First-principles data

Compound & Space group & Theory & Valence spin splitting [meV] & Valence spin splitting coefficient α [eV Å] & Conduction spin splitting [meV] & Conduction spin splitting coefficient α [eV Å] \\
\hline
NaTl2PSe4 & I-42m & r2SCAN with spin–orbit coupling & 0.00 & 0.15 & 45 & 0.50 \\